Simulation summary

WC run on Sr₂TiNbO₆ (P4/mmm, tetragonal), (110) in-plane biaxial strain of -1.6% finished: density of states within about 0.2 eV of the Fermi level = 0.203 states/eV per atom, energy relative to the unstrained cell = 8.926 meV/atom, mean in-plane stress, positive in tension = -7.360 GPa